Calculated properties

When TbFe6Ge6 (Cmcm) is calculated with PBE, the heat of formation is -0.28 eV atom⁻¹.
We ran vdW-DF on orthorhombic V$_{2}$PBr (Amm2) (pressurized to 2.5 GPa) and found that its density of states N(E) averaged over approximately E$_{F}$ ± 0.4 eV is 0.687 states/eV per atom, its spin polarization ratio near the Fermi energy is 16.29 % and its largest local spin magnetic moment μ$_{spin}$ is 1.037 μB.
When monoclinic zinc tungstate (+3% shear deformation between [100] and [010]) is calculated with PBEsol, the calculated minimum direct band gap is 2.861 eV.
We ran LAK on orthorhombic tungsten carbide (WC) (Cmcm) and found that its density of states N(E) averaged over approximately E$_{F}$ ± 0.2 eV is 0.391 states/eV per atom and its mean magnitude of the group velocity on the Fermi surface is 7.702 10⁵ m/s.
When tetragonal CaAl$_{2}$ intermetallic (I4/mmm) is calculated with MS2, the calculated energy gap is 0.00 eV.
We ran PBE+D3 on rhombohedral ordered ZnS$_{0.5}$Te$_{0.5}$ (R3m) (under biaxial strain of -0.8% in the (0001) plane) and found that its calculated minimum direct band gap is 0.234 eV.
We ran PET-OMat-S (machine-learned potential) on rhombohedral Sn$_{3}$Ge$_{2}$Si$_{9}$ (R3m) and found that its lowest Γ-point phonon frequency excluding acoustic modes (imaginary reported as negative) is 13.56 1/cm.
We ran rigid-ion Morse (force field) on trigonal magnesium zinc oxide (MgZn$_{2}$O$_{3}$) (P3m1) and found that its cell volume per atom is 11.8 Å³/atom.